DFT results

r2SCAN gives a freestanding sheet of ordered ZrS₁.₂₅Se₀.₇₅ (+1.6% equibiaxial in-plane strain) an electron affinity χ of 5.19 eV.

HSE06 predicts that a freestanding sheet of BiSbS₃ (remark: doubtful) has an electron affinity χ of 4.99 eV.

PBE predicts that a freestanding sheet of PbSb₂Se₂Te₂ (remark: doubtful) has an electron affinity χ of 5.36 eV.

LDA predicts that a freestanding sheet of Bi₃SbTe₆ (+0.5% equibiaxial in-plane strain) has an electron affinity χ of 4.47 eV.

r2SCAN predicts that a sheet of NbS2I2 has an electron affinity χ of 4.01 eV.

HSE06 gives a sheet of MoO3 an electron affinity χ of 6.67 eV.

HSE06@PBE predicts that a freestanding sheet of ordered WS₀.₅Se₁.₅ (remark: doubtful) has an electron affinity χ of 3.03 eV.

HSE06 gives a freestanding sheet of VS₂ (+3% equibiaxial in-plane strain) an electron affinity χ of 6.34 eV.

PBE0@PBE gives a freestanding sheet of ordered Sn₀.₅Ge₀.₅Se (remark: doubtful) an electron affinity χ of 2.80 eV.

WC gives a freestanding sheet of CrSBr (uniaxial strain of +2.4% in the sheet plane, transverse to the shortest primitive vector) an electron affinity χ of 5.61 eV.

PBEsol gives a freestanding sheet of GaSbSeTe₂ (same cell size and shape as InSbSeTe₂) (remark: doubtful) an electron affinity χ of 4.70 eV.

HSE06 predicts that a freestanding sheet of Bi₂Se₃ has an electron affinity χ of 5.00 eV.